Q: What does r²SCAN give for MgTaRh2 [I4/mmm, #139]?
A: The atomic volume is 15.2 Å³ per atom.